Compound, Space group, System, Functional, Remark, Result
GaSiAs, Imm2, -, G0W0 with spin-orbit coupling, -, calculated bandgap 1.43 eV
W4V2O17, C2/m, -, r2SCAN, -, modulus of rigidity 28 GPa; tensile modulus 70 GPa
ThSc2CsAsTe3, R3m, -, r2SCAN, -, bulk modulus B0 47 GPa
MnAs2O6, P6_3/mcm, -, r2SCAN+U, -, volume 10.6 Å³ per atom
V5SrAs4O17, P4, -, r2SCAN+U, -, calculated density 3.99 g/cm^3
AgSe, P63mc, (10-13) surface, r2SCAN, -, surface energy σ 0.08 J m-2
ordered Ga0.75Al0.25N, Cmcm, carriers: holes, HSE06, -, hole mass mh along the lowest-mass direction with the HSE06 hybrid functional 0.63 m0; HSE06-calculated hole mass mh along the highest-mass direction 2.35 m0; assured HSE06 hole DOS effective mass 2.33 m0; hole Fermi surface complexity factor (HSE06) 3.4; assured hole Fermi surface complexity factor (HSE06) 3.4; smallest HSE06-calculated vertical energy distance from the hole band to the next band near the VB edge 0.01 eV
LiSr2IrO6, I4/m, -, HSE06, -, "calculated smallest direct band-gap energy Eg,dir 0.09 eV"
cobalt sesquioxide (Co2O3), I-4m2, -, r2SCAN+U+rVV10, -, magnetic moment 0.00 μB per atom
UMgO2Cl4, C2/m, -, r2SCAN+rVV10, -, magnetic moment 0.00 μB per atom
In2LiNaTe4, I-4, -, HSE06+D3, -, calculated bandgap 2.36 eV
Ba3IF5, P4/nmm, -, r2SCAN+rVV10, -, EST(h⁺) 0.49 eV; hole polaron level above the VBM 1.57 eV; self-trapped hole (STH) migration energy 0.10 eV
(112)-oriented Ni16Ta6Ge3Si4 surface, I4/mmm, treated as non-magnetic, r2SCAN, -, surface energy σ 2.36 J m-2
tripotassium vanadate (K3VO4), P6_3, -, r2SCAN, -, calculated density 2.14 g/cm^3; cohesive energy Ec 4.62 eV per atom
BaRa2K2O4, Cm, -, r2SCAN, -, modulus of rigidity 18 GPa; tensile modulus 46 GPa
In2Zr2Si3Te, Cmcm, -, r2SCAN+rVV10, -, modulus of rigidity 46 GPa; tensile modulus 115 GPa
RhAg7P8N16, P2, -, r2SCANh, the magnetic order is undecided, magnetic moment 0.00 μB per atom
Li11Mg2Ga5Al6O24, C2/m, -, evGW0, -, calculated bandgap 8.44 eV
Nd3CuO6, P2/m, -, HSE06, 4f levels left out, calculated bandgap 2.27 eV
(31-1)-oriented Cu3Pt2Mn2 surface, C2/m, -, "PET-MAD, on structures that it relaxed and DFT didn't", "on (31−1), next to Mn", "H2 dissociation barrier from the adsorbed state, with energies and relaxed structures from a machine-learned interatomic potential 0.02 eV; MLIP transition-state energy for H2 dissociation on MLIP-relaxed structures -0.80 eV"
NbTl3S4, Fdd2, -, r2SCAN+rVV10, -, volume 28.7 Å³ per atom
W2TeSe3, P-3m1, -, HSE06, -, calculated bandgap 0.82 eV
GdLa17O24Cl6, P1, -, HSE06, -, calculated bandgap 4.08 eV
RhSbSe, P2_13, -, r2SCAN+rVV10, -, "calculated smallest direct band-gap energy Eg,dir 1.22 eV"